First-principles data

ordered HgS0.5Se0.5 in P3m1 by PET-MAD-S 1.6 (machine-learned potential) (remark: without LO-TO splitting) → maximum zone-center phonon frequency (no LO-TO splitting) 238 cm⁻¹
TiMoCu2 in Pmn21 by EAM (force field) (remark: without LO-TO splitting) → maximum zone-center phonon frequency (no LO-TO splitting) 258 cm⁻¹
VTaC in P3m1 by GGA-PBEsol (remark: without LO-TO splitting) → maximum zone-center phonon frequency (no LO-TO splitting) 669 cm⁻¹
PtNiGeSi in Pmn21 by MACE-MPA-0 (machine-learned potential) (remark: without LO-TO splitting) → maximum zone-center phonon frequency (no LO-TO splitting) 403 cm⁻¹
CoVSi in F-43m by PET-OMat-S (machine-learned potential) (remark: without LO-TO splitting) → maximum zone-center phonon frequency (no LO-TO splitting) 356 cm⁻¹
GaVC2 in R3m by PET-OMat-S (machine-learned potential) (remark: without LO-TO splitting) → maximum zone-center phonon frequency (no LO-TO splitting) 753 cm⁻¹
MoW2Si6 in Fmmm by MACE-MPA-0 (machine-learned potential) (remark: without LO-TO splitting) → maximum zone-center phonon frequency (no LO-TO splitting) 397 cm⁻¹
Mn2Fe3 in Immm by MEAM (force field) (remark: without LO-TO splitting) → maximum zone-center phonon frequency (no LO-TO splitting) 216 cm⁻¹